{"formula": "ZrSb", "sg": "P6_3/mmc", "xc": "DFT-r2SCAN", "enthalpy of formation [eV per atom]": -0.79}
{"formula": "Na2CuF4", "sg": "P2_1/c", "xc": "r2SCAN+U+rVV10", "calculated density [g/cm^3]": 3.75, "energy above the convex hull of competing phases [meV atom⁻¹]": -16}
{"formula": "Li2Sc3Pt3", "sg": "P63/mcm", "case": "(10-12) surface", "xc": "DFT-r2SCAN", "workfunction [eV]": 3.49}
{"formula": "LiMnTiO4", "sg": "C2/c", "xc": "r2SCAN+U", "rigidity modulus [GPa]": 67, "elastic modulus [GPa]": 170}
{"formula": "Ca12Fe8Zr7Si5O48", "sg": "P-1", "xc": "r2SCAN+U", "net spin moment [Bohr magnetons per atom]": 0.00}
{"formula": "Cd8Si8Sb15S", "sg": "C2", "xc": "DFT-r2SCAN", "cell volume per atom [Å³ per atom]": 29.9}
{"formula": "LiAlZrO4", "sg": "Imma", "xc": "DFT-r2SCAN", "rigidity modulus [GPa]": 79, "elastic modulus [GPa]": 196}
{"formula": "Sc2Rh3In", "sg": "P-3m1", "xc": "DFT-r2SCAN", "rms Fermi velocity [10⁵ m/s]": 3.96, "ħω_p,a [eV]": 2.17, "plasma frequency along the b axis [eV]": 2.17, "c-axis plasma energy ħω_p [eV]": 2.07}
{"formula": "YIn2Te4", "sg": "R-3m", "xc": "rev-vdW-DF2", "cell volume per atom [Å³ per atom]": 36.1}
{"formula": "MnP-type molybdenum monoarsenide", "sg": "Pnma", "case": "(101) face", "xc": "RPBE", "RPBE E_ads(CO, molecular) [eV]": -1.38}
{"formula": "ordered PtSe0.25S0.75", "sg": "P-4m2", "xc": "DFT-HSE06", "enthalpy of formation [eV per atom]": -0.58}
{"formula": "TiVC", "sg": "I-42d", "xc": "DFT-r2SCAN", "enthalpy of formation [eV per atom]": -0.63}
{"formula": "Pd7Cd4Ga6", "sg": "Im-3m", "case": "(111) surface", "xc": "RPBE", "remark": "on the Pd6Cd4Ga3 side of (111), next to Ga and Pd", "Ea(N2(g) dissociative adsorption, RPBE) [eV]": 3.28, "DFT-RPBE transition state energy for dissociative chemisorption of N2 [eV]": 3.283}
{"formula": "Bi4Sb2S9", "sg": "P2_1/m", "xc": "r2SCAN+rVV10", "cell volume per atom [Å³ per atom]": 25.0}
{"formula": "B16SbAs8P7", "sg": "I-4", "case": "(114) face", "xc": "DFT-r2SCAN", "surface energy σ [J m⁻²]": 1.70}
{"formula": "BaAu2Zn3", "sg": "C2/m", "case": "point defect O_i", "xc": "DFT-r2SCAN", "binding energy of a single interstitial O atom [eV]": 3.45, "volume change on inserting one O atom [Å^3]": 7.3, "net cell magnetic moment change ΔM for one added O atom [Bohr magnetons]": 0.00}
{"formula": "rock-salt lanthanum phosphide", "sg": "Fm-3m", "xc": "DFT-r2SCAN", "bulk modulus K [GPa]": 76, "experiment": "bulk modulus 67 GPa"}
{"formula": "MoAs2O7", "sg": "P2_1/c", "xc": "DFT-HSE06", "calculated direct gap Eg^dir [eV]": 4.04}
{"formula": "hexagonal LiZnSb", "sg": "P63mc", "xc": "r2SCAN+rVV10", "enthalpy of formation [eV per atom]": -0.44}
{"formula": "full-Heusler Ru2VGe", "case": "(331) face", "xc": "r2SCAN+rVV10", "workfunction [eV]": 4.38}
{"formula": "BaYCuS3", "sg": "Cmcm", "xc": "DFT-r2SCAN", "net spin moment [Bohr magnetons per atom]": 0.00}
{"formula": "SiSe (silicon monoselenide)", "sg": "Pnma", "xc": "HSE06+D3", "enthalpy of formation [eV per atom]": -0.06}
{"formula": "Zr3InC2", "sg": "P63/mmc", "xc": "DFT-r2SCAN", "enthalpy of formation [eV per atom]": -0.92}
{"formula": "LiCu3Si", "sg": "Cmcm", "xc": "DFT-r2SCAN", "cell volume per atom [Å³ per atom]": 11.5}
{"formula": "Nd3Rh7Sb4", "sg": "C2/m", "xc": "DFT-r2SCAN", "cell volume per atom [Å³ per atom]": 19.8}
{"formula": "LuAlB4", "sg": "Cmmm", "xc": "r2SCAN+rVV10", "bulk modulus K [GPa]": 190}
{"formula": "HfTaAlC", "sg": "P-6m2", "xc": "DFT-r2SCAN", "net spin moment [Bohr magnetons per atom]": 0.00}
{"formula": "ScAsTe", "sg": "Pnma", "case": "(101) face", "xc": "band alignment in G0W0 (on r2SCAN's bands)", "G0W0 ionization potential [eV]": 4.74, "electron affinity χ of the lowest-energy surface from G_0W_0 [eV]": 4.13}
{"formula": "LaPt3Ga2", "sg": "P6/mmm", "case": "point defect V_Ga^0", "xc": "DFT-r2SCAN", "ΔM_tot per vacancy [Bohr magnetons]": 0.00}
{"formula": "Lu3Ga5O12 garnet", "case": "point defect Ga_i", "xc": "a hydrogen-like model (on r2SCAN's band mass)", "remark": "a hydrogen-like estimate", "donor level below the CBM [eV]": 0.03}
{"formula": "Er3Pd8Sb4", "sg": "Fm-3m", "case": "point defect V_Sb^0, antimony chemical potential at its upper limit", "xc": "DFT-r2SCAN", "ΔEf [eV]": 2.06}
{"formula": "stannite-type Cu2HgGeTe4", "xc": "DFT-HSE06", "enthalpy of formation [eV per atom]": -0.23}